Calculated properties

Compound & Case & Method & Remark & per-cell infrared absorption intensity for light polarized normal to the surface [km/mol] \\
\hline
hydroxylated α-cristobalite SiO2(101) (single silanols, 4.9 OH/nm²) & band of the O-H stretch of hydrogen-bonded OH bonded to Si (the 3rd highest in wavenumber of 3 such; one mode per cell) at the reacting site after the step O-H* + Si(nPr)(OMe)3 → O-Si(OMe)3* + C3H8, slab model with a cell area of 1.6 nm² & PBEsol & not checked against measurements; the product may have lower forms & 330 \\